DFT results

Crystal, System, Functional, Remark, Result
V_O + N near the interface of a-Al2O3 on a-InGaZn4O7, 2.2 Å into the amorphous InGaZn4O7 from interface 1, r2SCAN meta-GGA, one site in one model; the glass itself may hold the carrier; the same calculation in HSE06 missed its lab check, "trap energy E_T − E_V for the 0/-1 transition, with respect to the a-InGaZn4O7 valence band 1.02 eV"
O-vacancy defect near the interface of an amorphous HfO2 film on amorphous InGaZn4O7, 2.7 Å into the amorphous InGaZn4O7 from interface 1, HISS, one site in one model; one charge is only metastable; the glass itself may hold the carrier; includes a wider rearrangement of the stack; a lower structure may be missing; the same calculation in HSE06 missed its lab check, "trap energy E_T − E_V for the +2/+1 transition, with respect to the a-InGaZn4O7 valence band 4.22 eV; trap energy E_T − E_V for the +2/0 transition, with respect to the a-InGaZn4O7 valence band 3.50 eV"